With HSE06 with spin-orbit coupling, we obtain for TlPdF3 (Pm-3m) (spins: c) a bandgap calculated using HSE06 with SOC of 3.40 eV and an E_inv (HSE06, negative for inverted bands) of 3.58 eV.
With r2SCAN, we obtain for VLiN2F4 (I-4) a theoretical band gap of 1.73 eV.
Calculations on lanthanum rhenium iodide (La4ReI5) (C2/m) with r2SCAN yield a magnetization M of 0.00 μ_B/atom.
Calculations on trisilicon tetranitride (P-43m) with r2SCAN yield a theoretical density of 3.38 g/cc, an energy relative to competing phases of 257 meV atom⁻¹ and a crystal binding energy relative to isolated atoms of 5.76 eV atom⁻¹. In the lab, Si3N4 (hexagonal) shows a cohesive energy of 5.93 eV per atom (atomization energy from thermochemical data at 298 K). In the lab, Si3N4 (β, P63/m) shows a density of 3200 kg/m³, or 3.2 g/cm³.